Sn2InSbSe5 (space group Cm) by rSCAN (remark: doubtful: it includes the strain energy of another functional's geometry) → energy relative to the composition-weighted average of Sn2Sb2Se5 and Sn2In2Se5 in their Cm forms 3.028 meV/atom